DFT results

When As on the Se site (As_Se) (site 2 of 3) in V2Sn2S5Se3 in Pm, No. 6 (1 in 6) is calculated with vdW-DF2 (remark: doubtful: it includes the strain energy of another functional's geometry), the substitution energy E_sub is 0.82 eV.

When vanadium on the Sn site in stannite-type copper cadmium tin sulfide (1 in 4) is calculated with MS1 (remark: doubtful: it includes the strain energy of another functional's geometry), the substitution energy E_sub is -1.22 eV.

When Te on the Br site (Te_Br) in lithium bromide (LiBr) in F-43m, No. 216 (1 in 27) is calculated with DFT (PBEsol), the substitution energy E_sub is 3.53 eV.

When Sn on the Zn site (Sn_Zn) (site 3 of 4) in MgZn2O3 (magnesium zinc oxide) in Amm2, No. 38 (1 in 8) is calculated with hybrid DFT (HSE06) (remark: doubtful: it includes the strain energy of another functional's geometry), the substitution energy E_sub is 2.68 eV.

When Ga substituting for B in HfV2B6 in P-31m (1 in 18) is calculated with DFT (r2SCAN) (remark: doubtful), the substitution energy E_sub is 3.73 eV.

When Se on the Cl site (Se_Cl) in Ba4As2ClI in P2/m, No. 10 (1 in 4) is calculated with r2SCAN+rVV10, the substitution energy E_sub is 1.43 eV.

We ran hybrid DFT (HSE06) on Pt on the Ag site (Pt_Ag) in Au5Ag intermetallic in P4/mmm, No. 123 (1 in 4) and found that its substitution energy E_sub is 0.07 eV.

We ran hybrid DFT (HSE06) on Mg on the Zn site (Mg_Zn) (next to 3 Pt and 5 Zn) in Ca3Pt4Zn7 intermetallic in P-1, No. 2 (1 in 14) and found that its substitution energy E_sub is -0.12 eV.